First-principles data

LAK ΔSCF on r²SCAN geometries run on low-density a-InGaZnO4 model with ρ = 5.53 g·cm⁻³, O atom (neighbours Ga at 1.86 Å (which has 4 O), Ga at 1.94 Å (4 O), In at 2.06 Å (5 O); 2.79 Å from the defect) at interstitial H (charge -1; as H on metal; nearest metals Ga at 1.6 Å, Zn at 1.7 Å, Ga at 3.1 Å, Ga at 3.1 Å and Ga at 3.1 Å) (remark: not checked against measurements; a learned potential made the glass; usually not the lowest form at this charge; without the cell's charged background, about 0.2 eV higher per unit of positive charge) finished: O 1s core-level shift (CLS) from the mean O binding energy in the pristine film = -0.17 eV
HISS run on an O vacancy near the interface of amorphous HfO2 on monolayer WS2, 3.2 Å into the amorphous HfO2 from interface 1, at a site bonded to 3 Hf (remark: one site in one model; shallow levels aren't counted; a lower structure may be missing) finished: charge state of lowest formation energy for EF at the WS2 monolayer VBM = 2 e, thermodynamically stable charge state q at EF = Ec of monolayer WS2 = 1 e
optB88-vdW//r²SCAN+rVV10 run on a-Al2O3 with a surface OH coverage of 7.2 per nm², reaction BuNH2* → BuNH2 at a full inhibitor layer of butylamine (bound by BuNH2 + OH* → C4H10N* + H2O; 3.6 per nm²), surface cell area 1.11 nm² (remark: r2SCAN+rVV10 missed its lab check on layers' densities and losses; one patch of a glass that a learned potential made; the gaseous product is hardly bound there; the slab has a lower form) finished: ΔE_rxn (adsorbed products) = 1.05 eV
r²SCAN+rVV10 run on α-quartz SiO2(0001) with 9.7 geminal silanols per nm², band of the bend of OH bonded to Si (the higher in wavenumber of 2 such; 7 modes per cell), 1.4 nm² surface cell (remark: such values missed their lab check in r2SCAN+rVV10) finished: intensity-weighted harmonic frequency ΣI_iω_i/ΣI_i = 1074 cm⁻¹, harmonic wavenumber with deuterium substituted for hydrogen = 791 cm⁻¹
r²SCAN+rVV10 run on Ru(0001) with an ordered (2×2) adlayer of hcp-site O at θ = 1/4, reaction TiCl4 → TiCl3* + Cl* (dissociative adsorption), 1.01 nm² supercell finished: ZPE correction to the adsorption energy of the unreacted adsorbed state = 0.01 eV, zero-point energy correction to the reaction energy from the separated reactants to the product = 0.02 eV
r²SCAN-D4//ωB97X-D3(BJ) run on gas-phase dissociative ionization e⁻ + SiH(NEt2) → Si(NEt2) + H⁺ + 2 e⁻ (remark: not checked against measurements) finished: thermochemical onset at 0 K = 16.67 eV
PBEsol + non-self-consistent spin-orbit coupling on rescaled r²SCAN geometries run on Mo (space group Im-3m), free-standing (100) slab, 3 nm thick,, d = 19 ML, current parallel to [011], T = 300 K (remark: not checked against measurements) finished: ballistic conductance per unit width at E − EF = -0.2 eV = 32.7 G₀/nm, ballistic conductance per unit width at E − EF = -0.1 eV = 29.1 G₀/nm, ballistic conductance per unit width at E − EF = +0.1 eV = 32.0 G₀/nm, ballistic conductance per unit width at E − EF = +0.2 eV = 35.6 G₀/nm
harmonic transition-state theory on rev-vdW-DF2 run on reaction [CH3][N]1[SiH]2[N]([CH3])[C]12[CH3]* → cyclo[C(CH3)N(CH3)SiHN(CH3)]* on Ir(111) (remark: this method missed its lab check on barriers; a pose with a barely broken bond is lower; it probably has a faster way to split; further bonds break past the saddle) finished: log10 k_fwd (s⁻¹) at 200 °C = 8.9, log10 k_fwd (s⁻¹) at 300 °C = 9.6, log10 k_fwd (s⁻¹) at 400 °C = 10.1
DFT (r2SCAN) run on indium gallium oxide (amorphous, 1 In per 5 Ga), O atom (of a hydroxyl; neighbours Ga at 1.98 Å (which has 5 O), In at 2.29 Å (5 O), In at 2.57 Å (4 O); H at 0.976 Å; 0.98 Å from the defect) at interstitial H (charge -1; as a hydroxyl; nearest metals Ga at 2.6 Å, Ga at 2.6 Å, In at 2.8 Å, Ga at 3.1 Å and Ga at 3.1 Å) (remark: such values missed their lab check; a learned potential made the glass; metals trap two of the electrons, and in HSE06 such forms are almost never as stable as charge +1) finished: ¹⁷O C_Q = -5.71 MHz, electric field gradient asymmetry parameter = 0.66
DFT (r2SCAN) run on zinc-blende SiGe (space group F-43m), interstitial vanadium (V, which isn't a vacancy), an ordered alloy, net spin 3 μB at charge +2 and 4 μB at charge +1 (remark: such values missed their lab check) finished: emission FWHM at 0 K for electron capture in charge state +2 = 0.04 eV, full width at half maximum of the emission band at 0 K for hole capture at charge +1 = 0.04 eV
r²SCAN+rVV10//rev-vdW-DF2 run on PO(ads) on Al3Ti(110) with Al termination (remark: the same calculation in rev-vdW-DF2 missed its lab check) finished: formation energy E_f with respect to gaseous H2O, PH3 and H2 = -1.00 eV
BEEF-vdW on rescaled rev-vdW-DF2 geometries run on Zn in place of one Al atom in the top plane of the Al/Sc-terminated Al3Sc(111) surface (remark: the same calculation in rev-vdW-DF2 missed its lab check on pure metals) finished: E_sub (Zn replacing Al, solid Zn and Al as references) = 0.25 eV, solute segregation energy (zero at the corresponding site 4.9 Å deep, negative where this site is more stable) = 0.08 eV
optB88-vdW//rev-vdW-DF2 run on the reaction Mo(N(CH3)2)(NH2)* → Mo(HN(CH3)2)(NH)* on Mo/N-terminated β-Mo2N(001) (remark: the same calculation in rev-vdW-DF2 missed its lab check) finished: forward activation barrier from the adsorbed reactant = 2.13 eV
one-shot HSE06 on r²SCAN+rVV10 orbitals and geometries run on freestanding ZnO thin film with (11-20) orientation and 10 cation layers derived from the wurtzite structure (P63mc), adsorbate density 3 H2O/29 Å² on each face (remark: this method missed its lab check; some molecules are loosely bound and turn easily; sensitive to the arrangement of H; the k-mesh can miss a band edge) finished: bulk-referenced ionization potential (average of the two surfaces) = 6.45 eV
DFT (r2SCAN) run on O at the Σ5 (310)[001] symmetric tilt grain boundary in fcc Rh, one solute atom per 0.91 nm² (remark: only its sign was checked against measurements) finished: Δ(2γ_int) per solute atom in the Rice-Wang model, solute at its most stable site on either fracture surface (negative = embrittling) = -2.10 eV, ΔW_sep (solute at its lowest-energy fracture-surface site) = -0.37 J m⁻²
RPBE run on a Ge dangling bond (backed by two Ge and one O) near the interface of Al2O3 on Ge(001), 0.3 Å into the Ge from interface 2, the lower (001) face of Ge against Al2O3, total charge 0, reaction: Ge• + H2 → Ge-H + H (remark: one path at one site in one model; the released atom ends up bonded, not free; an end point may not be fully relaxed; more than one step, with one saddle converged; not checked against measurements) finished: activation energy for the reverse reaction, Ea,r = 0.53 eV